1. α-AlF₃(011̄2) at the hexacoordinated surface site, reaction Al* + 3 F* + 2 Hdmae(g) → Al vacancy + AlF(dmae)2(g) + 2 HF(g) (dmae = 2-dimethylaminoethoxide) at a top Al atom (originally bonded to 6 F), surface unit cell of 1.92 nm²: r²SCAN+rVV10 (remark: this method missed its lab check on which materials etch) overall reaction energy per atom removed 4.68 eV